Computed values

Co [P63/mmc] (under a constant hydrostatic pressure of 4 GPa, in tension along [0001], other stresses relaxed, stress and strain counted from the hydrostatic state) was studied in PBEsol (remark: not checked against measurements; in PBEsol an instability sets in before the peak), where its ideal strength in tension (first peak of the true stress vs. strain curve) equals 44.5 GPa and its engineering tensile strain at peak stress equals 27.5 %.

Within r2SCAN, InAs (indium arsenide) [F-43m] (under uniaxial tension along [221], all other stress components relaxed) (remark: this method missed its lab check) is found to have an ideal strength in tension (first peak of the true stress vs. strain curve) of 10.1 GPa and a σ$_{ideal}$/E of 0.117.

BaZrO3 [Pm-3m] (cubic perovskite structure, in tension along [100], other stresses relaxed) was studied in PBEsol (remark: the same calculation in r2SCAN missed its lab check; in r2SCAN an instability sets in before the peak), where its ideal strength in tension (first peak of the true stress vs. strain curve) equals 21.9 GPa.

BaF$_2$ (barium fluoride) [Fm-3m] (CaF2-type, under uniaxial tensile stress along [100]) was studied in r2SCAN (remark: this method missed its lab check; in r2SCAN an instability sets in before the peak), where its ideal strength in tension (first peak of the true stress vs. strain curve) equals 29.7 GPa and its σ$_{ideal}$/E equals 0.455.

ZrO$_2$ (zirconium dioxide) [P4$_2$/nmc] (tetragonal phase, tensile loading in the [100] direction, all other stress components relaxed) was studied in PBEsol (remark: the same calculation in r2SCAN missed its lab check; the functionals may not fail in the same way; in r2SCAN an instability sets in before the peak), where its ideal strength in tension (first peak of the true stress vs. strain curve) equals 27.2 GPa.

An ordered alloy with tin at a site fraction x = 1/16 on the tungsten sublattice of W (tungsten) [Im-3m] (neutral W$_{15}$Sn supercell, space group Pm-3m, uniaxial tension along [100], transverse stresses relaxed) was studied in PBEsol (remark: not checked against measurements; earlier instabilities weren't tested), where its ideal strength in tension (first peak of the true stress vs. strain curve) equals 22.6 GPa, its engineering tensile strain at peak stress equals 12.5 % and its Δσ$_{ideal}$/σ$_{ideal}$(pure host) equals -24.1 %.

perfect-lattice bcc Mo (T = 0 K, uniaxial strain along the (110) normal, lateral lattice fixed and shear held at zero, smallest cell, slip excluded) was studied in PBEsol (remark: not checked against measurements), where its highest normal stress reached in ideal tensile deformation equals 46.7 GPa.